Calculated properties

Compound & Case & Functional & Remark & Ni 2p3/2 core-level binding energy (CLBE, Fermi-level reference, aligned to one measured peak) [eV] \\
\hline
bare (010) surface of NiSi (space group Pnma, b < a and b < c) & surface Ni atom (bonded to 4 Si, and to N and Ta of the adsorbate; 0.4 Å above the adsorbate-free surface's top heavy atom) beside reacted Ta(NMe2)5 (split into C8H24N4Ta (on Ni and Si) and C2H6N (on Ni and Si)), at a coverage of 0.44/nm² & PBEsol ΔSCF on r²SCAN+rVV10 geometries & its lab check passed, but had no case like this; the thin slab distorts; the surface is metastable, as it has a lower form; its calibration, in a metal, may not carry over; other products may be lower & 853.13 \\